compound & symmetry & case & method & remark & result \\
\hline
GeSi$_{10}$Sn$_3$ & No. 160 & - & r2SCAN meta-GGA & doubtful: the gap is so narrow that the bands may be inverted & directional harmonic mean hole mass ⟨1/m$_h$*⟩⁻¹ 0.178 m_0 \\
CH4N2Se & P21212 & at 1 GPa & rVV10 & doubtful & directional harmonic mean hole mass ⟨1/m$_h$*⟩⁻¹ 1.025 m_0 \\
strontium fluorotitanate (SrTiF$_6$) & No. 166 & - & r2SCAN meta-GGA & - & directional harmonic mean hole mass ⟨1/m$_h$*⟩⁻¹ 2.795 m_0 \\
Cd$_4$OS$_3$ & No. 31 & -3% strain applied along the [100] axis & r2SCAN meta-GGA & - & directional harmonic mean hole mass ⟨1/m$_h$*⟩⁻¹ 0.375 m_0; total energy per atom referenced to zero strain 3.229 meV/atom; axial stress under uniaxial loading (tensile positive) -1.501 GPa \\